Computed values

Al2IrRhCa (P4/nmm, #129) by r²SCAN -> reflectance at 450 nm 56 %, reflectance at 550 nm 59 %, reflectance at 633 nm 59 %, reflectance at 650 nm 60 %
Rb2Se2S (Cmc21) by r²SCAN+rVV10 -> average Rb Bader charge 0.80 e, average Se Bader charge -0.59 e, average S Bader charge -0.41 e
Y2Zn6Sn3 (P-62m) by r²SCAN -> average Y Bader charge 1.60 e, average Zn Bader charge -0.05 e, average Sn Bader charge -0.97 e
C14H14N4O6 (P-1) by r²SCAN+rVV10 -> m*_DOS (electrons) 4.4 m₀, CB effective density of states at 300 K 2.3e+20 cm^-3, gap to the next-higher conduction band 0.09 eV, hole effective mass 18 m₀, m*_DOS,h 15 m₀, effective density of states in the valence band at 300 K 1.4e+21 cm^-3
KPt3AlO8 (Cm) by r²SCAN -> electron occupation of the 3p subshell per potassium atom 6.0, mean energy of the filled potassium 3p states measured from the valence band edge -13.01 eV, electron occupation of the 5d subshell per platinum atom 7.6, mean energy of the filled platinum 5d states measured from the valence band edge -4.03 eV, electron occupation of the 3p subshell per aluminum atom 0.6, mean energy of the filled aluminum 3p states measured from the valence band edge -4.55 eV
Ni9Si2Sb (P4/mmm) by r²SCAN -> formation enthalpy -0.31 eV atom⁻¹
Sc2Cu3RbS5 (Cmcm, #63) by r²SCAN -> Cu–S nearest-neighbor distance 2.27 angstrom, Sc–S nearest-neighbor distance 2.54 angstrom, Rb–S nearest-neighbor distance 3.24 angstrom
PdPmSbO6 (P-31c, #163) by HSE06 (remark: 4f levels left out) -> calculated smallest direct gap 3.61 eV, calculated band gap with SOC 3.60 eV, calculated minimum direct band gap with spin-orbit coupling 3.61 eV
MgCa2N2 (P21/c, #14) by HSE06 -> calculated smallest direct gap 2.42 eV, calculated band gap with SOC 2.42 eV
CoFeLaSi2 (I-4m2, #119) by r²SCAN -> worst-axis resistivity scaling figure of merit ρ0 × λ 23.6 ×10⁻¹⁶ Ω m²
PuRb2Br2Cl4 (C2/m, #12) by r²SCAN+rVV10 shifted to the HSE06 gap -> threshold energy for direct absorption of 1 per micrometer 2.75 eV, calculated optical absorption onset relative to Eg 0.10 eV, threshold energy for direct absorption of 10 per micrometer 4.15 eV, absorption coefficient at 589 nm from direct transitions 0.00 per μm, limiting efficiency of a 0.5-micrometre-thick solar cell based on the direct absorption spectrum 5.1 %
PaLaCa2N4 (P2/m, #10) by r²SCAN -> splitting of the top two valence bands 0.05 eV
Ga3PtSr3 (C2/m, #12) by r²SCAN -> elastic constant C46 6.8 GPa
Pb2YLi (P4/mmm, #123) by r²SCAN -> ⟨V_Bader⟩(Li) 4.3 Å^3, ⟨V_Bader⟩(Y) 18.3 Å^3, ⟨V_Bader⟩(Pb) 39.7 Å^3
BiK3Te3 (P213, #198) by r²SCAN+rVV10 -> formation enthalpy -0.95 eV atom⁻¹
N2H9InP2O8 (Fdd2, #43) by r²SCAN -> m*_DOS (electrons) 0.46 m₀, CB effective density of states at 300 K 7.9e+18 cm^-3, gap to the next-higher conduction band 1.34 eV, hole effective mass 11 m₀, m*_DOS,h 16 m₀, effective density of states in the valence band at 300 K 1.6e+21 cm^-3